DFT results

1. α-quartz SiO2 (P3221), Al on Si's site next to Sn on Si's site, net spin 2 μB at charge +1 and 1 μB at charge 0, in a metastable form at charge 0: DD-r2SCAN (remark: such barriers missed their lab check, and real ones can be far lower) hole capture barrier from Marcus theory (initial charge state 0) 0.01 eV
2. alpha-Al2O3 (R-3c), Hg on Al's site, net spin 1 μB at charge 0 and 0 μB at charge -1: HISS (remark: such barriers missed their lab check, and real ones can be far lower) hole capture barrier from Marcus theory (initial charge state -1) 0.14 eV
3. monoclinic ZrO2 (P21/c), Cd on Zr's site, net spin 2 μB at charge +2 and 1 μB at charge +1: r2SCAN meta-GGA (remark: the same atoms are lower as another defect; one charge would lose its carrier to a band; depends on the cell's size; the host also self-traps holes; from an extrapolated curve; such barriers missed their lab check, and real ones can be far lower) hole capture barrier from Marcus theory (initial charge state +1) 0.17 eV
4. monoclinic gallium(III) oxide, Li atom occupying a Ga lattice site paired with interstitial H, on the Ga site with 4 O neighbours at a mean 1.84 Å, net spin 2 μB at charge +1 and 1 μB at charge 0: HISS (remark: such barriers missed their lab check, and real ones can be far lower) Marcus barrier for electron capture in charge state +1 0.92 eV